NaNCO [R3m] (at p = 4 GPa) was studied in PBEsol (remark: without LO-TO splitting), where its maximum zone-center phonon frequency (no LO-TO splitting) equals 2314 cm^-1.